Simulation summary

r²SCAN predicts that the Si_Ge defect (site 1 of 2) in ordered La4Ge2.5Sn0.5 in I-4 (1 in 10) has a substitution energy of 0.50 eV.
r2SCAN+SOC gives the Ga_Si defect in RhSrGeSi2 in I4mm (1 in 10) (remark: doubtful: it includes the strain energy of another functional's geometry) a substitution energy of 0.05 eV.
GGA-PBEsol predicts that the Zr_Hf defect in Hf2ScBa3O9 in P-3m1 (1 in 4) has a substitution energy of 0.24 eV.
LDA predicts that the Bi_Te defect (site 3 of 4) in Cd3SeTe2 in Cm (1 in 12) (remark: doubtful: it includes the strain energy of another functional's geometry) has a substitution energy of 1.82 eV.